We ran DFT (r2SCAN) on a random alloy of In2Si0.5Ge1.5O7 (C2/m) and found that its alloy mixing energy E_mix is 2.1 meV atom⁻¹, its alloy interaction parameter is 0.063 eV per shared site, its density is 5.52 g/cm^3 and its volume in excess of the Vegard's law prediction is -0.2 %. We ran r2SCAN+rVV10 on a randomly mixed alloy of Zn0.889Mg0.111Se (F-43m) and found that its alloy mixing energy E_mix is 5.7 meV atom⁻¹, its alloy interaction parameter is 0.115 eV per shared site, its density is 5.09 g/cm^3 and its volume in excess of the Vegard's law prediction is 0.0 %. We ran DFT (r2SCAN) on a random alloy of Mg0.714Zn0.286V2O6 (C2/m) and found that its alloy mixing energy E_mix is 0.3 meV atom⁻¹, its alloy interaction parameter is 0.015 eV per shared site, its density is 3.85 g/cm^3 and its volume in excess of the Vegard's law prediction is -0.1 %. We ran r2SCAN+rVV10 on a randomly mixed alloy of Ni0.5Pt0.5Te2 (P-3m1) and found that its alloy mixing energy E_mix is 7.5 meV atom⁻¹, its alloy interaction parameter is 0.090 eV per shared site, its density is 8.84 g/cm^3 and its volume in excess of the Vegard's law prediction is 0.6 %. We ran r2SCAN+rVV10 on a randomly mixed alloy of Mg0.514Cd0.486Se (F-43m) and found that its alloy mixing energy E_mix is 1.7 meV atom⁻¹, its alloy interaction parameter is 0.014 eV per shared site, its density is 4.47 g/cm^3 and its volume in excess of the Vegard's law prediction is -0.1 %. We ran DFT (r2SCAN) on a randomly mixed alloy of Pb0.905Ba0.095TiO3 (P4mm) and found that its alloy mixing energy E_mix is 1.3 meV atom⁻¹, its alloy interaction parameter is 0.073 eV per shared site, its density is 7.45 g/cm^3 and its volume in excess of the Vegard's law prediction is -0.1 %. When a randomly mixed alloy of Mg0.25Ni1.75V2O7 (P21/c) is calculated with r2SCAN+U, the alloy mixing energy E_mix is 0.0 meV atom⁻¹, the alloy interaction parameter is 0.001 eV per shared site, the density is 4.28 g/cm^3 and the volume in excess of the Vegard's law prediction is -0.1 %. When a random alloy of CuGaTe0.5Se1.5 (I-42d) is calculated with r2SCAN+rVV10, the alloy mixing energy E_mix is 14.9 meV atom⁻¹, the alloy interaction parameter is 0.159 eV per shared site, the density is 5.74 g/cm^3 and the volume in excess of the Vegard's law prediction is 0.1 %. We ran DFT (r2SCAN) on a random alloy of Sc0.5Mg0.5Ni2Sn (Fm-3m) and found that its alloy mixing energy E_mix is 7.2 meV atom⁻¹, its alloy interaction parameter is 0.115 eV per shared site, its density is 7.67 g/cm^3 and its volume in excess of the Vegard's law prediction is 0.3 %. We ran DFT (r2SCAN) on a randomly mixed alloy of Cr2Ga0.5Ge0.5C (P63/mmc) and found that its alloy mixing energy E_mix is -2.1 meV atom⁻¹, its alloy interaction parameter is -0.034 eV per shared site, its net spin moment ms is 0.00 μB per atom, its density is 6.59 g/cm^3 and its volume in excess of the Vegard's law prediction is -0.8 %. When a random alloy of Mg0.5Pd0.5F2 (P42/mnm) is calculated with DFT (r2SCAN), the alloy mixing energy E_mix is 28.9 meV atom⁻¹, the alloy interaction parameter is 0.346 eV per shared site, the net spin moment ms is 0.00 μB per atom, the density is 4.59 g/cm^3 and the volume in excess of the Vegard's law prediction is 0.8 %. When a random alloy of In0.754Ga0.246P (F-43m) is calculated with r2SCAN+rVV10, the alloy mixing energy E_mix is 15.0 meV atom⁻¹, the alloy interaction parameter is 0.161 eV per shared site, the density is 4.65 g/cm^3 and the volume in excess of the Vegard's law prediction is -0.1 %. We ran r2SCAN+U on a randomly mixed alloy of YCo0.75V0.25O3 (Pnma) and found that its alloy mixing energy E_mix is -31.6 meV atom⁻¹, its alloy interaction parameter is -0.842 eV per shared site, its net spin moment ms is 0.18 μB per atom, its density is 6.01 g/cm^3 and its volume in excess of the Vegard's law prediction is 2.0 %. When a randomly mixed alloy of Zr5Ag0.714Al0.286Sb3 (P63/mcm) is calculated with DFT (r2SCAN), the alloy mixing energy E_mix is -2.6 meV atom⁻¹, the alloy interaction parameter is -0.114 eV per shared site, the net spin moment ms is 0.00 μB per atom, the density is 7.82 g/cm^3 and the volume in excess of the Vegard's law prediction is 0.0 %. We ran DFT (r2SCAN) on a randomly mixed alloy of Zn0.875Mg0.125SiP2 (I-42d) and found that its alloy mixing energy E_mix is 5.2 meV atom⁻¹, its alloy interaction parameter is 0.191 eV per shared site, its density is 3.26 g/cm^3 and its volume in excess of the Vegard's law prediction is 0.0 %. When a randomly mixed alloy of Cu2Cd0.7Zn0.3GeTe4 (I-42m) is calculated with r2SCAN+rVV10, the alloy mixing energy E_mix is 0.8 meV atom⁻¹, the alloy interaction parameter is 0.030 eV per shared site, the density is 6.05 g/cm^3 and the volume in excess of the Vegard's law prediction is 0.0 %. When a randomly mixed alloy of P0.1Cu1.9O (Pn-3m) is calculated with DFT (r2SCAN) (remark: The cell didn't keep the structure that is given, since its atoms moved up to 1.1 Å from their sites, so its values are those of a distorted form), the alloy mixing energy E_mix is -1.0 meV atom⁻¹, the alloy interaction parameter is -0.032 eV per shared site, the density is 6.04 g/cm^3 and the volume in excess of the Vegard's law prediction is 0.1 %. When a randomly mixed alloy of Ga1.25V0.75O3 (C2/c) is calculated with r2SCAN+U, the alloy mixing energy E_mix is 17.2 meV atom⁻¹, the alloy interaction parameter is 0.184 eV per shared site, the density is 5.83 g/cm^3 and the volume in excess of the Vegard's law prediction is 0.4 %. We ran r2SCAN+rVV10 on a randomly mixed alloy of HfO0.074Se1.926 (P-3m1) (remark: The cell didn't keep the structure that is given, since its atoms moved up to 0.9 Å from their sites, so its values are those of a distorted form) and found that its alloy mixing energy E_mix is 7.5 meV atom⁻¹, its alloy interaction parameter is 0.314 eV per shared site, its density is 7.34 g/cm^3 and its volume in excess of the Vegard's law prediction is 1.2 %. We ran DFT (r2SCAN) on a randomly mixed alloy of FeRh0.767Si0.233 (Pm-3m) (remark: The cell didn't keep the structure that is given, since its atoms moved up to 1.5 Å from their sites and it was strained by 24%, so its values are those of a distorted form) and found that its alloy mixing energy E_mix is 65.0 meV atom⁻¹, its alloy interaction parameter is 0.727 eV per shared site, its net spin moment ms is 1.80 μB per atom, its density is 9.04 g/cm^3 and its volume in excess of the Vegard's law prediction is 12.9 %. When a randomly mixed alloy of Zr0.75Al0.25B2 (P6/mmm) is calculated with DFT (r2SCAN), the alloy mixing energy E_mix is 49.3 meV atom⁻¹, the alloy interaction parameter is 0.788 eV per shared site, the density is 5.41 g/cm^3 and the volume in excess of the Vegard's law prediction is 1.1 %. We ran r2SCAN+U on a random alloy of Ba5V1.25Co3.75O14 (C2/m) (remark: The cell didn't keep the structure that is given, since the atoms of one kind of site moved 0.35 Å together, so its values are those of a distorted form) and found that its alloy mixing energy E_mix is -68.9 meV atom⁻¹, its alloy interaction parameter is -1.763 eV per shared site, its density is 5.92 g/cm^3 and its volume in excess of the Vegard's law prediction is 0.1 %. We ran DFT (r2SCAN) on a randomly mixed alloy of LaPt0.5Ru1.5 (Fd-3m) and found that its alloy mixing energy E_mix is -38.1 meV atom⁻¹, its alloy interaction parameter is -0.305 eV per shared site, its density is 11.2 g/cm^3 and its volume in excess of the Vegard's law prediction is 0.0 %. We ran r2SCAN+U on a randomly mixed alloy of ZnAl1.25V0.75O4 (I41/amd) and found that its alloy mixing energy E_mix is 12.9 meV atom⁻¹, its alloy interaction parameter is 0.193 eV per shared site, its density is 4.83 g/cm^3 and its volume in excess of the Vegard's law prediction is 0.2 %. When a randomly mixed alloy of Pd0.267Cu0.733RhO2 (R-3m) is calculated with DFT (r2SCAN), the alloy mixing energy E_mix is 17.0 meV atom⁻¹, the alloy interaction parameter is 0.349 eV per shared site, the net spin moment ms is 0.00 μB per atom, the density is 7.38 g/cm^3 and the volume in excess of the Vegard's law prediction is 0.1 %. When a random alloy of AgIn0.733Rh0.267O2 (R-3m) is calculated with DFT (r2SCAN), the alloy mixing energy E_mix is 5.1 meV atom⁻¹, the alloy interaction parameter is 0.104 eV per shared site, the density is 7.36 g/cm^3 and the volume in excess of the Vegard's law prediction is -0.1 %. We ran DFT (r2SCAN) on a randomly mixed alloy of Sr0.892Ba0.108O (Fm-3m) and found that its alloy mixing energy E_mix is 11.4 meV atom⁻¹, its alloy interaction parameter is 0.237 eV per shared site, its density is 5.14 g/cm^3 and its volume in excess of the Vegard's law prediction is 0.1 %. When a random alloy of Ga0.933P0.067N (P63mc) is calculated with DFT (r2SCAN) (remark: The cell didn't keep the structure that is given, since its atoms moved up to 0.9 Å from their sites, so its values are those of a distorted form; The semilocal gap was 1.04 eV narrower at other k-points than at the end members' valleys, so the gap is too wide by about that), the alloy mixing energy E_mix is 3.5 meV atom⁻¹, the alloy interaction parameter is 0.113 eV per shared site, the density is 5.91 g/cm^3 and the volume in excess of the Vegard's law prediction is -4.4 %. When a random alloy of Al0.75Mn0.25B2 (P6/mmm) is calculated with DFT (r2SCAN), the alloy mixing energy E_mix is 16.4 meV atom⁻¹, the alloy interaction parameter is 0.262 eV per shared site, the density is 3.67 g/cm^3 and the volume in excess of the Vegard's law prediction is 1.0 %. We ran DFT (r2SCAN) on a randomly mixed alloy of AlTa0.35Nb0.65O4 (C2/m) and found that its alloy mixing energy E_mix is 0.3 meV atom⁻¹, its alloy interaction parameter is 0.007 eV per shared site, its density is 5.06 g/cm^3 and its volume in excess of the Vegard's law prediction is 0.0 %. We ran DFT (r2SCAN) on a randomly mixed alloy of CuB0.25In0.75S2 (I-42d) and found that its alloy mixing energy E_mix is 47.8 meV atom⁻¹, its alloy interaction parameter is 1.019 eV per shared site, its density is 4.64 g/cm^3 and its volume in excess of the Vegard's law prediction is 0.5 %. We ran DFT (r2SCAN) on a randomly mixed alloy of Cu2Zn0.5Co0.5GeS4 (I-42m) and found that its alloy mixing energy E_mix is 0.1 meV atom⁻¹, its alloy interaction parameter is 0.004 eV per shared site, its net spin moment ms is 0.00 μB per atom, its density is 4.42 g/cm^3 and its volume in excess of the Vegard's law prediction is -0.1 %.